Task: estimate the WC result for HfZr3C2N2 (No. 8).
Answer: D(E) averaged from about 0.2 eV below to about 0.2 eV above EF 0.259 states/eV per atom

Q: What does DFT (LDA) give for Ca3S2Se (No. 187)?
A: The harmonic average of the effective mass of holes over crystal directions is 0.664 m_e.

Q: What does DFT-PBE give for the indium gallium aluminum nitride In4GaAl3N8 (No. 8) (+1% (001) biaxial strain)?
A: The longest Ga–neighbour distance in the first coordination sphere is 2.110 Å and the εzz (z normal to the (001) plane) is -0.760 %.

Task: estimate the DFT (LDA) result for Sm2YCdZn4 intermetallic (No. 166) (-3% [0001] uniaxial strain).
Answer: unit-cell parameter a 4.883 Å, unit cell dimension c 23.29 Å, crystallographic density Dx 7.908 g/cm³, mean nearest-neighbour distance 2.868 Å, shortest Y–neighbor distance in the first coordination shell 2.918 Å and longest Y–neighbour distance in the first coordination sphere 3.003 Å

Q: What does DFT-PBE give for SnSi5C4Ge2 (No. 156) (+1.2% [1-100] uniaxial strain)?
A: The D(E) averaged from about 0.4 eV below to about 0.4 eV above EF is 0.161 states/eV per atom and the uniaxial stress (+ tensile, − compressive) is 1.842 GPa.

Task: estimate the DFT-PBEsol result for PdNiAuZn (F-43m) (remark: doubtful).
Answer: D(E) averaged from about 0.2 eV below to about 0.2 eV above EF 0.555 states/eV per atom

Task: estimate the DFT-HSE06 result for Ge5Si (No. 119).
Answer: computed minimum direct band gap 1.102 eV

Task: estimate the PBE+D3(BJ) result for BeGeP2 (P3m1) (remark: doubtful: the gap is so narrow that the bands may be crossed or inverted).
Answer: computed minimum direct band gap 0.468 eV

Q: What does DFT-PBE give for TiMo2Si2C5 (No. 160)?
A: The ΔHf is 0.07 eV per atom.

Q: What does DFT-PBE give for half-Heusler lithium zinc arsenide (No. 216)?
A: The volume is 17.8 Å^3/atom.

Task: estimate the DFT-PBE result for Rb5Hg3 intermetallic (No. 156) (using the Rb5Ag3 cell parameters).
Answer: D(E) averaged from about 0.2 eV below to about 0.2 eV above EF 0.614 states/eV per atom

Task: estimate the DFT-PBEsol result for ordered Sn0.125Ge0.125Si0.75 (No. 6) (+1.5% [010] uniaxial strain).
Answer: energy relative to the unstrained structure 2.015 meV/atom and uniaxial stress (+ tensile, − compressive) 1.950 GPa

Task: estimate the PW91 result for PbVCSn (No. 156).
Answer: volume 21.4 Å^3/atom

Q: What does GW (G0W0@LDA) give for InAlN2 (P3m1)?
A: The computed electronic band gap is 2.02 eV.
In experiments on Al0.5In0.5N (alloy, wurtzite, P63mc), the optical gap is 2.56 eV (film, sputtered on sapphire, degenerate n-type 10^20-10^21 cm-3, Burstein-Moss shifted).

Task: estimate the PET-OMAD-S (machine-learned potential) result for the cadmium mercury zinc sulfide Cd2Hg3Zn3S8 (No. 156).
Answer: ΔHf -0.51 eV per atom

Task: estimate the DFT-r2SCAN result for a 2D slab of silicon phosphide (biaxially strained in plane by -1%).
Answer: electron affinity χ 3.84 eV

Task: estimate the LDA+SOC result for Ti3TaSi4 (Pmmm).
Answer: D(E) averaged from about 0.2 eV below to about 0.2 eV above EF 0.614 states/eV per atom

Task: estimate the WC result for CaMgNH (No. 119) (using the CaMgNF cell parameters).
Answer: average electron effective mass 0.42 m_e

Task: estimate the DFT-PBEsol result for Cs2TlMnH6 (Fm-3m).
Answer: volume 16.4 Å^3/atom

Q: What does optB88-vdW give for ordered Hf0.5Zr0.5O2 (No. 166)?
A: The computed electronic band gap is 3.46 eV.

Task: estimate the PET-OMat-S (machine-learned potential) result for magnesium germanium nitride (No. 156).
Answer: lowest q = 0 optical phonon frequency ν_opt (minus sign if imaginary) 142.5 cm^-1

Task: estimate the MS2 result for La2CrN2O2 (No. 187) (under 3 GPa pressure).
Answer: D(E) averaged from about 0.2 eV below to about 0.2 eV above EF 0.160 states/eV per atom, DOS spin polarization near EF 98.50 % and largest atomic spin magnetic moment 2.612 μ_B

Q: What does DFT-PBEsol give for the tin antimonide Sn3Sb4 (No. 176)?
A: The lowest q = 0 optical phonon frequency ν_opt (minus sign if imaginary) is -27.22 cm^-1.

Q: What does DFT-PBEsol give for the cobalt nickel germanide Co4NiGe (No. 187) (under 5 GPa pressure)?
A: The net magnetic moment μ is 0.85 μB/atom.